Calculated properties

ZnWO4 (P2/c), +2% biaxial strain in the (010) plane by DFT (PBEsol) -> energy relative to the unstrained cell 6.417 meV/atom, mean in-plane stress, positive in tension 4.863 GPa